Calculated properties

We ran a collision-limit estimate on ωB97M-V//PBE0-D3(BJ) on the gas-phase reaction TiF4(NHMe2) → TiF4 + HNMe2 (remark: not checked against measurements) and found that its maximum possible log10 k∞ at 200 °C, k∞ in s⁻¹ is 8.0, its maximum possible log10 k∞ at 300 °C, k∞ in s⁻¹ is 9.7 and its maximum possible log10 k∞ at 400 °C, k∞ in s⁻¹ is 10.9. When the gas-phase reaction PMe2(NH2) → PMe2 + NH2 is calculated with a collision-limit estimate on r2SCAN-D4//PBE0-D3(BJ) (remark: not checked against measurements), the maximum possible log10 k∞ at 200 °C, k∞ in s⁻¹ is -16.3, the maximum possible log10 k∞ at 300 °C, k∞ in s⁻¹ is -10.3 and the maximum possible log10 k∞ at 400 °C, k∞ in s⁻¹ is -6.1. When the gas-phase reaction PtF5 → PtF4 + F is calculated with a collision-limit estimate on r2SCAN-D4//PBE0-D3(BJ) (remark: not checked against measurements; spin-orbit coupling is treated only roughly), the maximum possible log10 k∞ at 200 °C, k∞ in s⁻¹ is -0.2, the maximum possible log10 k∞ at 300 °C, k∞ in s⁻¹ is 2.8 and the maximum possible log10 k∞ at 400 °C, k∞ in s⁻¹ is 4.8. When the gas-phase reaction Cu(hfac)(NCMe) → Cu(hfac) + MeCN (NCMe: acetonitrile, hfac: hexafluoroacetylacetonato) is calculated with a collision-limit estimate on CCSD(T)//PBE0-D3(BJ) (remark: not checked against measurements), the maximum possible log10 k∞ at 200 °C, k∞ in s⁻¹ is 1.2, the maximum possible log10 k∞ at 300 °C, k∞ in s⁻¹ is 3.9 and the maximum possible log10 k∞ at 400 °C, k∞ in s⁻¹ is 5.8. When the gas-phase reaction P(iPr)3 → P(iPr)2 + iPr is calculated with a collision-limit estimate on PBE0-D3(BJ) (remark: not checked against measurements), the maximum possible log10 k∞ at 200 °C, k∞ in s⁻¹ is -7.9, the maximum possible log10 k∞ at 300 °C, k∞ in s⁻¹ is -2.9 and the maximum possible log10 k∞ at 400 °C, k∞ in s⁻¹ is 0.5. When the gas-phase reaction NbI → Nb + I is calculated with a collision-limit estimate on CCSD(T)//PBE0-D3(BJ) (remark: not checked against measurements; spin-orbit coupling is treated only roughly), the maximum possible log10 k∞ at 200 °C, k∞ in s⁻¹ is -19.1, the maximum possible log10 k∞ at 300 °C, k∞ in s⁻¹ is -13.3 and the maximum possible log10 k∞ at 400 °C, k∞ in s⁻¹ is -9.2. When the gas-phase reaction BiMe2(NEtMe) → BiMe2 + NEtMe is calculated with a collision-limit estimate on ωB97M-V//PBE0-D3(BJ) (remark: not checked against measurements), the maximum possible log10 k∞ at 200 °C, k∞ in s⁻¹ is 0.8, the maximum possible log10 k∞ at 300 °C, k∞ in s⁻¹ is 4.0 and the maximum possible log10 k∞ at 400 °C, k∞ in s⁻¹ is 6.3. When the gas-phase reaction Si(NHiPr)(OMe)3 → Si(OMe)3 + NHiPr is calculated with a collision-limit estimate on CCSD(T)//PBE0-D3(BJ) (remark: not checked against measurements), the maximum possible log10 k∞ at 200 °C, k∞ in s⁻¹ is -30.6, the maximum possible log10 k∞ at 300 °C, k∞ in s⁻¹ is -21.7 and the maximum possible log10 k∞ at 400 °C, k∞ in s⁻¹ is -15.4.